{"compound": "cubic diamond (C)", "system": "substitutional Co impurity, charge 0, spin 1/2, about C2v symmetry, nucleus: C with 3 C at 1.51 to 1.52 Å and 1 Co at 1.75 Å, 1.75 Å from the atom with the most spin, mean of 2 alike", "method": "r²SCAN on HSE06 geometries", "remark": "in a test radical the isotropic part was over 25% off the all-electron value", "isotropic ¹³C hyperfine coupling a [MHz]": -13.9, "axial ¹³C hyperfine coupling b (A∥ = a + 2b) [MHz]": -0.92}
{"compound": "4H-SiC", "space_group": "P63mc", "system": "Cl on C's site next to Ga on Si's site, 4H polytype, charge -1, spin 1/2, on the hexagonal site of C and the hexagonal site of Si, about C1 symmetry, nucleus: C with 4 Si at 1.87 to 1.90 Å, 4.38 Å from the atom with the most spin", "method": "PBEsol on HSE06 geometries", "isotropic ¹³C hyperfine coupling a [MHz]": 24.6, "axial ¹³C hyperfine coupling b (A∥ = a + 2b) [MHz]": 1.23, "net spin on the atom (in its Voronoi cell) [electrons]": 0.015}